First-principles data

HSE06 hybrid DFT predicts that Pt2B (space group P4/mmm) has a bulk modulus of 281 GPa. PET-MAD-S 1.6 (machine-learned potential) gives MgGeSe2 (space group P4/mmm) a bulk modulus of 62 GPa. PET-OMat-S (machine-learned potential) gives ordered Mg₀.₂₅Zn₀.₂₅Hg₀.₅Se₀.₂₅Te₀.₇₅ (space group Aem2, no. 39) a bulk modulus of 37 GPa. MEAM (force field) gives Fe₃Pd₅ (space group P4/mmm, no. 123) a bulk modulus of 165 GPa. PET-OMat-S (machine-learned potential) predicts that TlGeP (space group P3m1, no. 156) has a bulk modulus of 46 GPa. PET-MAD-S 1.6 (machine-learned potential) predicts that SrMgZnSb₂ (space group Cmc2₁, no. 36) has a bulk modulus of 43 GPa. PET-MAD-S 1.6 (machine-learned potential) gives La₂NTeF (space group C2/m, no. 12) a bulk modulus of 64 GPa. DFT (PBEsol) gives NbAu4 (space group I4/m) a bulk modulus of 190 GPa.